Simulation summary

Calculations on Sr2PtAg (space group #160) with r2SCAN (remark: doubtful) yield a mean Fermi velocity of 4.761 10⁵ m/s.